{"compound": "FeIrPd2", "space_group": "Fm-3m", "method": "BLYP", "atomic volume [Å3/atom]": 15.6}